SiO2(101) (α-cristobalite, 4.9 single silanols/nm²), reaction O-Ta(NMe2)4* + H2S → O-Ta(NMe2)3(SH)* + HNMe2 (co-reactant's ligand exchange; following O-H* + Ta(NMe2)5 → O-Ta(NMe2)4* + HNMe2; the grafted Ta is bonded to one O of the surface), 1.63 nm² surface cell by HSE06-D3(BJ)//r²SCAN+rVV10 with a ωB97M-V cluster correction (remark: not checked against measurements) => adsorption energy prior to reaction (negative values indicate binding) -0.45 eV, E_rxn (non-interacting reactants to non-interacting products) -0.53 eV, energy of reaction with all products still adsorbed, relative to the isolated reactants -1.35 eV, desorption energy E_des of the gaseous product 0.82 eV
Si(100)-(2×1) passivated with one Br per dimer atom (two per dimer), etch step (*Si)2(*SiBr)SiBr + Cl(g) → (*Si)2SiBrCl + *SiBr• (Cl• breaking the Si-Si dimer bond), surface unit cell of 1.18 nm² by r²SCAN+rVV10 (remark: not checked against measurements; without the halogen atom's spin-orbit coupling) => pre-reaction adsorption energy, negative for a bound state -0.47 eV, reaction energy relative to the separated reactants -1.10 eV, energy change of reaction from isolated reactants to product, best site found -1.26 eV
Cl/Ge(001)-(2×1), reaction AsH3(g) + Cl* → AsH2* + HCl(g) (exchange with a surface group; the two bonds swap partners) at a surface Ge atom, surface cell area 2.56 nm² by r²SCAN+rVV10 (remark: not checked against measurements) => adsorption energy prior to reaction, negative for binding -0.14 eV, reaction energy with both reactants and products at infinite separation -0.07 eV, E(adsorbed products) − E(separated reactants), before desorption -0.17 eV, E_des of the gaseous product 0.10 eV